DFT results

Crystal, System, Functional, Remark, Shortest bond length Ru-Al [Å], Longest bond length Ru-Al [Å], Shortest bond length Ru-Ru [Å], Longest bond length Ru-Ru [Å], Shortest bond length Ru-C (to the adsorbate) [Å], Longest bond length Ru-C (to the adsorbate) [Å]
clean RuAl(110) slab, "surface Ru atom (bonded to 6 Al and 4 Ru, and to 2 C of the adsorbate; 0.2 Å above the adsorbate-free surface's top heavy atom; one of 2 alike) beside intact adsorbed Cr(CO)6, θ = 1.00 nm⁻²", r2SCAN+rVV10, "at best metastable, as a reacted form is lower", 2.61, 2.74, 2.92, 3.12, 2.12, 2.13